compound	system	functional	remark	result
Si(100)-(2×1), with one F on each dimer atom	Si atom (bonded to 3 C and N) of intact adsorbed SiMe3(NMe2), coverage 0.85 per nm²	PBEsol ΔSCF on r2SCAN+rVV10 geometries	its lab check passed, but had no case like this	EB(Si 2p3/2) (adsorbate-free surface E_vac = 0, calibrated to one experimental line) 107.17 eV; ΔBE(Si 2p3/2) vs. the substrate peak 1.53 eV
dehydrated amorphous SiO2 with strained, exposed Si sites and 1.4 free OH/nm²	surface Si atom (bonded to 3 O, and to N of the adsorbate; 1.4 Å below the adsorbate-free surface's top heavy atom) beside reacted Mo(NMe2)4 (split into C6H18MoN3 (on O) and C2H6N (on Si)), θ = 0.69 nm⁻²	r2SCAN ΔSCF on r2SCAN+rVV10 geometries	its lab check passed, but had no case like this; one small patch, and a learned potential made the glass; the surface is metastable, as it has a lower form; other products may be lower; less sure, as electrons probably drifted into a level that the hole pulls down	EB(Si 2p3/2) (adsorbate-free surface E_vac = 0, calibrated to one experimental line) 108.18 eV; ΔBE(Si 2p3/2) vs. the substrate peak -0.64 eV; final-state relaxation term in BE(Si 2p3/2) − BE(substrate Si 2p3/2) -0.29 eV